Calculated properties

With r²SCAN+rVV10 shifted to the HSE06 gap, we obtain for C14H9Cu2N5S2 (P21) a refractive index at long wavelengths of 2.04, an electronic permittivity of 4.15, a refractive index at 589 nm of 2.15, a birefringence at long wavelengths of 0.399, a birefringence at 589 nm of 0.460 and an onset of direct absorption at 1 per μm of 2.59 eV.
Calculations on Rb2AuI5 (I4mm) with r²SCAN+rVV10 shifted to the HSE06 gap yield a refractive index at long wavelengths of 3.22, an electronic permittivity of 10.4, a birefringence at long wavelengths of 1.815, a birefringence at 589 nm of 1.297, an onset of direct absorption at 1 per μm of 0.92 eV and a computed onset above band gap of 0.09 eV.
Calculations on Tl3La2DyTe6 (C2/m) with r²SCAN+rVV10 shifted to the HSE06 gap yield a refractive index at long wavelengths of 2.92, an electronic permittivity of 8.54, a refractive index at 589 nm of 3.36, a birefringence at long wavelengths of 0.022, a birefringence at 589 nm of 0.009 and an onset of direct absorption at 1 per μm of 2.38 eV.
With r²SCAN shifted to the HSE06 gap, we obtain for K2TaO3F (I4mm) a refractive index at long wavelengths of 1.78, an electronic permittivity of 3.17, a refractive index at 589 nm of 1.81, a birefringence at long wavelengths of 0.051, a birefringence at 589 nm of 0.064 and a Abbe number of 34.
Calculations on CuAl3As2Se2 (P-4m2) with r²SCAN shifted to the HSE06 gap yield a refractive index at long wavelengths of 2.66, an electronic permittivity of 7.06, a refractive index at 589 nm of 2.91, a birefringence at long wavelengths of 0.039, a birefringence at 589 nm of 0.012 and an onset of direct absorption at 1 per μm of 2.24 eV.
With r²SCAN+rVV10 shifted to the HSE06 gap, we obtain for C11H12Cl2N2OS (P-1) a refractive index at long wavelengths of 1.77, an electronic permittivity of 3.14, a refractive index at 589 nm of 1.82, a birefringence at long wavelengths of 0.145, a birefringence at 589 nm of 0.162 and a Abbe number of 24.
With r²SCAN shifted to the HSE06 gap, we obtain for thallium titanyl phosphate (TlTiO(PO4)) (Pnna) a refractive index at long wavelengths of 2.04, an electronic permittivity of 4.16, a refractive index at 589 nm of 2.11, a birefringence at long wavelengths of 0.062, a birefringence at 589 nm of 0.079 and a Abbe number of 19.
Calculations on C13H18N4O3S (P-1) with r²SCAN+rVV10 shifted to the HSE06 gap yield a refractive index at long wavelengths of 1.81, an electronic permittivity of 3.27, a refractive index at 589 nm of 1.89, a birefringence at long wavelengths of 0.489, a birefringence at 589 nm of 0.632 and a Abbe number of 10.